Computed values

VASP (PBEsol) run on aluminum-doped 4H-SiC with a doping concentration of 10^19.95 cm⁻³, grown at 2200 °C, an anion share of 1 and a hydrogen pressure of 10^−1 bar (remark: hydrogen from H2 or its compound with the anion, whichever gives it the lower chemical potential) finished: log10 of the p-type carrier density in 1/cm³ = 19.32, acceptor level measured from the valence-band edge = 0.160 eV, dopant supersaturation = -0.736 eV
Our DFT code (r2SCAN) run on sodium-doped SnS with a dopant concentration of 10^19.82 cm⁻³, annealed at 275 °C after growth at 700 °C, an anion share of 1 and a hydrogen partial pressure of 10^−2.5 bar (remark: hydrogen from H2 or its compound with the anion, whichever gives it the lower chemical potential) finished: log10 of the p-type carrier density in 1/cm³ = 20.43, acceptor level measured from the valence-band edge = 0.00141 eV, log₁₀ of the solute saturation concentration in cm⁻³ = 20.73, dopant supersaturation = -0.303 eV